* reaction Ir(C2H4)2(acac)* → Ir(CH3C(O)CC(CH3)O)(C2H4)2* + H* on Ir(111) precovered with 5.6 CO per nm², 1.61 nm² cell, acac: acetylacetonate: r2SCAN+rVV10//rev-vdW-DF2 (remark: the same calculation in rev-vdW-DF2 missed its lab check on clean surfaces' barriers; the barrier may be too high, as the path starts above the reactants' lowest state; it binds differently on the clean surface) energy of the transition state less that on the clean surface, both relative to the gas 0.97 eV
* H abstraction from H2O* to give OH* and H* on Ru(10-15) bearing 1.8 PhEt per nm², 1.69 nm² cell, PhEt: ethylbenzene: r2SCAN+rVV10//rev-vdW-DF2 (remark: the same calculation in rev-vdW-DF2 missed its lab check on clean surfaces' barriers; the clean surface's cell may differ in width) energy of the transition state less that on the clean surface, both relative to the gas 0.43 eV